{"compound": "NiMoF6", "space_group": "R-3", "system": "Cu_{i}×, 32-atom cell", "method": "r²SCAN+rVV10", "remark": "doubtful: the result may have an error that comes from the set-up or the analysis", "largest spin moment on one atom [μB]": 1.729}